Calculated properties

Task: estimate the DFT (r2SCAN) result for a (100) slab of plutonium oxybromide (P4/nmm, #129) (10.1 Å film) (remark: doubtful: it includes the strain energy of another functional's geometry).
Answer: surface formation energy 0.6 J m⁻²